Calculations on rhombohedral C1 P2 Sr1 [R-3m] with HSE06@PBE yield a calculated band gap of 1.62 eV.
With ωB97X, we obtain for rhombohedral K4 S1 Se1 [R-3m] a calculated band gap of 7.22 eV.
With HSEsol, we obtain for cubic cobalt phosphoselenide (CoPSe) [P2_13] a calculated band gap of 1.69 eV.
Calculations on tetragonal Ca1 N1 Sb1 Y2 [P4/mmm] with HSE06 yield a calculated band gap of 0.00 eV.
With HSE06, we obtain for monoclinic Mg3 Se3 Te1 Zn1 [Pm] a calculated band gap of 2.83 eV.
In the lab, BaTiO3 (perovskite, P4mm) shows a band gap of 3.3 eV (approximate). Calculations on rhombohedral barium titanate with HSE06 yield a calculated band gap of 3.75 eV.
Calculations on cubic Mn1 Pd7 [Fm-3m] with PBEsol+DMFT (remark: not the ground state) yield a calculated band gap of 0.00 eV.
With HSE06, we obtain for La2AuO2 [I4/mmm] a calculated band gap of 0.00 eV.